Computed values

1. low-density a-InGaZnO₄ model with ρ = 5.24 g·cm⁻³, O atom (bonded to 2 In and 2 Zn at 1.89 to 2.19 Å), no defects, quench #8: LAK on r2SCAN geometries (remark: such values missed their lab check; a learned potential made the glass; the sign means little, as η is near 1) ¹⁷O C_Q 1.60 MHz